Calculated properties

Crystal, Symmetry, Functional, Result
Fe₆Ge₅, No. 12, r2SCAN meta-GGA, largest local moment 2.51 μ_B; volume magnetization μ_0M 1.03 T; unsigned degree of spin polarisation at E_F 17 %; E(lowest non-FM order) − E(FM) 20 meV per magnetic atom
β-Al2TiO5, Cmcm, r2SCAN meta-GGA, V/N 10.2 Å^3/atom